Computed values

1. yttrium vanadium oxide Y₅V₂O₁₂ (P1̄, no. 2): r2SCAN+U formation energy -3.51 eV/atom
2. Cu2Ge2Te3 (R-3m): r2SCAN+rVV10 density 6.76 g/cm³, energy above competing phases 114 meV/atom, cohesive energy 3.40 eV/atom
3. ZrSi₂S₆ (C2/c, no. 15): r2SCAN+rVV10 volume 23.0 Å³/atom
4. niobium technetium antimonide NbTc₂Sb (Fm3̄m, no. 225): r²SCAN bulk modulus 241 GPa
5. gold titanium sulfide AuTiS₂ (R3̄m, no. 166): r2SCAN+rVV10 formation energy -1.06 eV/atom
6. rubidium zinc chromium selenide Rb₂ZnCr₂Se₄ (P4₂/nnm, no. 134): a test of r2SCAN+rVV10's magnetic order (no splitting calculated) (remark: not an altermagnet) mean altermagnetic splitting in HSE06 0.000 eV
7. barium lutetium oxide Ba₂LuO₅ (P2, no. 3): r²SCAN (remark: the magnetic order is undecided) largest atomic moment 0.29 μB, magnetisation 0.04 T, lead of parallel spins over the best other order 0.0 meV per magnetic atom
8. strontium magnesium sulfide Sr₂Mg₃S₅ (Pmn2₁, no. 31): r²SCAN density 2.75 g/cm³, energy above competing phases 34 meV/atom, cohesive energy 4.31 eV/atom
9. Co2Pt8Be7Ga3 (Pmmm), no spin: r²SCAN shear modulus 77.7 GPa, Young's modulus 208 GPa
10. HoTi₃Sn intermetallic (P3̄, no. 147): r²SCAN (remark: 4f moments left out; the magnetic order is undecided) largest atomic moment 0.08 μB, magnetisation 0.05 T, size of the spin polarisation at Fermi level 51 %, lead of parallel spins over the best other order 1 meV per magnetic atom
11. ZrTi2Ni3As (Pmm2): r²SCAN volume 14.2 Å³/atom
12. Nb2VO4 (P1): r2SCAN+U formation energy -2.49 eV/atom